Within r²SCAN+rVV10, KMnThS3 (space group Cmcm, no. 63) is found to have a saturation magnetisation μ_0M_s of 0.31 T and an electron spin polarisation at ε_F of -100 %.
HfNb3Cr8 (space group P3m1, no. 156) was studied in r2SCAN, where its ω_p equals 2.61 eV, its r.m.s. Fermi speed equals 2.48 ×10⁵ m/s, its bulk resistivity × electron mean free path equals 19.9 ×10⁻¹⁶ Ω m², its lowest plasma frequency ω_p equals 1.86 eV, its maximum plasma energy ħω_p equals 2.91 eV and its ρλ along the most favorable axis equals 16.7 ×10⁻¹⁶ Ω m².
Within r²SCAN+rVV10, K3Bi2ScTe6 (space group C2/m, no. 12) is found to have an electron effective mass m_e* along the b direction of 0.47 mₑ, an effective mass of electrons along the crystallographic a axis of 0.52 mₑ and an electron effective mass perpendicular to the ab plane of 15 mₑ.
Within r2SCAN, Cu2RhSe2S (space group C2/m, no. 12) is found to have an interband ε_2 averaged over 800–2500 nm of 20.
Within r²SCAN shifted to the HSE06 gap, Li8NpO6 (space group R-3, no. 148) is found to have a real part of the refractive index at 589 nm with the electric field perpendicular to c of 1.76 and a n (E ∥ c, λ = 589 nm) of 1.79.
RbPbMnCl5 (space group C2/c) was studied in r²SCAN+U+rVV10, where its Curie–Weiss temperature equals -3.9 K.
Within r²SCAN+rVV10, TaW2Se2S4 (space group P3m1, no. 156) is found to have a saturation magnetisation μ_0M_s of 0.053 T and an electron spin polarisation at ε_F of -8 %.
Within r²SCAN shifted to the HSE06 gap, RbNbB2O6 (space group Pmn2_1, no. 31) is found to have a threshold energy for direct absorption of 1 per micrometer of 5.47 eV, a calculated E_onset − E_g of 0.64 eV, a threshold energy for direct absorption of 10 per micrometer of 5.81 eV, a direct-transition absorption coefficient α(589 nm) of 0.00 per μm and a maximum theoretical PV efficiency for a 0.5-micrometer-thick absorber (direct absorption only) of 0.0 %.
Within r2SCAN, V12CoSn3 (space group Pmmm, no. 47) is found to have a shortest V–V distance of 2.21 Å, a shortest V–Co distance of 2.57 Å and a shortest V–Sn distance of 2.72 Å.
Within r²SCAN+U, Sr2Cu2CoAlO7 (space group Ima2, no. 46) is found to have an energy separation to the next valence band of the same spin of 0.02 eV.
CaRh4Si3 (space group P4/mmm, no. 123) was studied in r2SCAN, where its shortest Rh–Si distance equals 2.34 Å and its shortest Ca–Si distance equals 3.12 Å.
ScCl (space group R-3m, no. 166) was studied in r²SCAN+rVV10, where its CIE L* equals 65, its colour parameter a* equals -6, its colour coordinate b* equals 8 and its colour coordinate C* (CIELAB) equals 10.
BaPd5Bi3 (space group Cmcm, no. 63) was studied in r2SCAN, where its shortest Pd–Bi distance equals 2.69 Å, its shortest Pd–Pd distance equals 2.82 Å and its shortest Ba–Bi distance equals 3.65 Å.
Ba2Sr4Ca5 (space group C2/m, no. 12) was studied in r2SCAN, where its Ba 5p orbital occupancy per atom equals 6.0 and its barium 5p band centre (filled states only, Fermi level at zero) equals -14.52 eV.
Within r²SCAN+rVV10, Ba3Te2Se (space group P-3m1, no. 164) is found to have a V_zz(Te) of 1.68 ×10²¹ V/m², a η of the EFG at Te of 0.00, a V_zz(Se) of -1.72 ×10²¹ V/m² and a η of the EFG at Se of 0.00.
Nb15MoO40F (space group C2, no. 5) was studied in HSE06, where its calculated band gap equals 3.30 eV.
Within r²SCAN+rVV10 shifted to the HSE06 gap, Cs11Tl6Cl29 (space group C2/m, no. 12) is found to have a static refractive index n(0) of 1.85, an optical dielectric constant of 3.41, a real part of the complex refractive index at 589 nm of 1.92, an optical anisotropy Δn in the long-wavelength limit of 0.010, a Δn at 589 nm of 0.011 and a threshold energy for direct absorption of 1 per micrometer of 2.87 eV.
Within r²SCAN+U+rVV10, MnF4 (space group C2/c, no. 15) is found to have a magnetic moment per atom of 0.00 μ_B/atom.
Nb2RuIr (space group P4/mmm, no. 123) was studied in r2SCAN, where its N_4d(E_F) of Nb in states/(eV·Nb atom) equals 1.15, its N_4d(E_F) of Ru in states/(eV·Ru atom) equals 0.81 and its N_5d(E_F) of Ir in states/(eV·Ir atom) equals 0.54.
Within r2SCAN, Sr3Mg2Zn7 (space group R-3m, no. 166) is found to have a CIE L* of 87, a colour parameter a* of 1, a colour coordinate b* of 7 and a colour coordinate C* (CIELAB) of 7.
Sr5Al9 (space group R-3m, no. 166) was studied in r2SCAN, where its shortest Al–Al distance equals 2.69 Å and its shortest Sr–Al distance equals 3.32 Å.
Within r2SCAN, RbIrCdIn2 (space group P4/mmm, no. 123) is found to have a total DOS at the Fermi energy calculated with SOC of 0.17 per eV per atom.
K6InTe4Cl (space group P63mc) was studied in r²SCAN+rVV10 shifted to the HSE06 gap, where its threshold energy for direct absorption of 1 per micrometer equals 2.98 eV, its calculated E_onset − E_g equals 0.08 eV, its threshold energy for direct absorption of 10 per micrometer equals 3.44 eV, its direct-transition absorption coefficient α(589 nm) equals 0.00 per μm and its maximum theoretical PV efficiency for a 0.5-micrometer-thick absorber (direct absorption only) equals 4.8 %.
Within r2SCAN, HfTaV2Ge2 (space group P4mm) is found to have a reflectance (λ = 450 nm) of 52 %, a reflectance (λ = 550 nm) of 54 %, a reflectance (λ = 633 nm) of 54 % and a reflectance (λ = 650 nm) of 54 %.